Calculated properties

## Ca4Pt3 in R-3m, (10-11) surface, 8.3 Å film
DFT (r2SCAN) results
mean nearest-neighbor separation: 2.826 Å
height difference between the highest and lowest nuclei in the film: 7.280 Å
min. internuclear distance: 2.742 Å

## Ta<sub>4</sub>VMo, (110)-oriented slab, thickness ~9 Å, Ti replacing the outermost V atoms
DFT-PBEsol results
mean nearest-neighbor separation: 2.678 Å
z<sub>max</sub> − z<sub>min</sub> of the atomic positions: 6.761 Å
distance from a substituted site to the nearest host atom in the film: 2.722 Å

## ordered Cd<sub>0.6</sub>Hg<sub>0.4</sub>S in Imm2, orthorhombic, (010) surface plane, 10.3 Å thick
DFT (r2SCAN) results
mean nearest-neighbor separation: 2.513 Å
height difference between the highest and lowest nuclei in the film: 8.615 Å
min. internuclear distance: 2.470 Å

## Sc<sub>3</sub>Zn<sub>4</sub>Si<sub>2</sub> in P-62m, hexagonal, (10-10) surface plane, 5.6 Å thick
DFT (r2SCAN) results
mean nearest-neighbor separation: 2.585 Å
height difference between the highest and lowest nuclei in the film: 4.561 Å
min. internuclear distance: 2.509 Å

## NpIr2Si2 in P4/nmm, (100) surface, 8.2 Å film
DFT-PBEsol results
remark: not the ground state
mean nearest-neighbor separation: 2.497 Å
height difference between the highest and lowest nuclei in the film: 6.364 Å
min. internuclear distance: 2.361 Å

## Ru<sub>2</sub>Co in P-6m2, hexagonal, (11-20) surface plane, 4.0 Å thick
DFT (r2SCAN) results
mean nearest-neighbor separation: 2.452 Å
height difference between the highest and lowest nuclei in the film: 2.494 Å
min. internuclear distance: 2.326 Å

## Ba<sub>2</sub>CuZn in P6<sub>3</sub>/mmc, hexagonal, (10-10) surface plane, 11.6 Å thick
DFT (r2SCAN) results
mean nearest-neighbor separation: 2.917 Å
height difference between the highest and lowest nuclei in the film: 10.20 Å
min. internuclear distance: 2.502 Å

## La4CoBi2 in I4/mmm, (100) surface, 9.9 Å film
DFT (r2SCAN) results
mean nearest-neighbor separation: 2.889 Å
height difference between the highest and lowest nuclei in the film: 8.158 Å
min. internuclear distance: 2.329 Å